- tungstenite (tungsten(IV) sulfide) in P63/mmc, No. 194, Mn-for-W substitution, 1 out of 8: r2SCAN+D3(BJ) substitution energy E_sub 1.99 eV